Calculations on an unsupported 4-cation-layer (110) slab cleaved from ferroelectric o-HfO$_{2}$ (Pca21) (bare slab, polar direction along c) with r²SCAN+rVV10 (remark: the same calculation in HSE06 missed its lab check; the k-mesh can miss a band edge) yield an ionization energy from the bulk VBM averaged over both surfaces of 6.25 eV.